Simulation summary

crystal; symmetry; case; functional; remark; normal traction T_n at rigid opening δ = 1.4 Å [GPa]; normal traction T_n at rigid opening δ = 1.9 Å [GPa]; normal traction T_n at rigid opening δ = 2.6 Å [GPa]; normal traction T_n at rigid opening δ = 3.6 Å [GPa]
molybdenum; #229; brittle cleavage parallel to the (310) crystallographic plane, cut between atomic planes 1.00 Å apart; DFT (r2SCAN); r2SCAN probably overstates the clean faces' magnetism; 27.2; 17.7; 8.88; 3.10